GGA-PBE predicts that Cu₂SiO₃ [Cmc2₁] has a ρ of 4.460 g/cc, a mean nearest-neighbour distance of 1.721 Å, a unit-cell parameter a of 10.90 Å, a lattice constant b of 5.348 Å, a cell length c of 5.189 Å and an average Cu-site bond length (4 nearest neighbors) of 2.294 Å.
GGA-PBEsol gives WTiO₄ [Cmmm] (at 4 GPa) a d_max from W to its first coordination shell of 2.007 Å and a volume strain ε_V of -1.493 %.